Computed values

Formula; Space group; Theory; Bulk modulus K [GPa]
Be₃SiO; C2/c; r2SCAN+rVV10; 97
Zn₃Hg₂Ti₄; I4/mmm; DFT (r2SCAN); 105
PtPd₂Nb; I4̄m2; DFT (r2SCAN); 237
InBaI₃; P6₃/m; DFT (r2SCAN); 26
InZrMgB₃; R3̄m; DFT (r2SCAN); 121
TaLi₃O₄; Pmn2₁; DFT (r2SCAN); 64
SrTaN2; R-3m; DFT (r2SCAN); 197
Sr₄GeP₄; P4̄3n; DFT (r2SCAN); 51